Calculated properties

Calculations on the Hf-In compound Hf5In (No. 189) with MACE-MPA-0 (machine-learned potential) yield a volume per atom of 22 Å^3/atom.
Calculations on yttrium lutetium gallium oxide (Y6LuGaO) (No. 216) with PBEsol yield a volume per atom of 25 Å^3/atom.
With PBEsol, we obtain for the Hf-Ru-Co-Al compound HfRuCoAl (No. 44) a volume per atom of 14 Å^3/atom.
With PBEsol, we obtain for Ti4MoIr5 (P4/mmm) a volume per atom of 15 Å^3/atom.
Calculations on the Au-Cu-Ag-In compound AuCu4Ag2In2 (No. 12) with PET-OMat-S (machine-learned potential) yield a volume per atom of 16 Å^3/atom.
With PET-OMat-S (machine-learned potential), we obtain for thallium zinc tin sulfide (Tl2ZnSnS4) (No. 5) a volume per atom of 28 Å^3/atom.
Calculations on ordered LaP0.8Sb0.2 (No. 12) with MACE-MPA-0 (machine-learned potential) yield a volume per atom of 29 Å^3/atom.
With r2SCAN, we obtain for the Ti-Ni-Ag-Al compound Ti4Ni5Ag3Al4 (No. 215) a volume per atom of 14 Å^3/atom.
With r2SCAN, we obtain for Cs2SnCl2I2 (I4/mmm) a volume per atom of 43 Å^3/atom.
Calculations on the Ru-Ni compound Ru5Ni3 (No. 187) with PBEsol yield a volume per atom of 12 Å^3/atom.
With r2SCAN, we obtain for CaLa2RhS4O2 (P-1) a volume per atom of 20 Å^3/atom.
With r2SCAN, we obtain for strontium calcium phosphide (Sr2CaP4) (No. 43) a volume per atom of 25 Å^3/atom.